| Formula | Symmetry | Functional | Density of states within about 0.4 eV of the Fermi level [states/eV per atom] |
|---|---|---|---|
| Cu₂SiSe₃ | Cm | optB86b-vdW | 0.160 |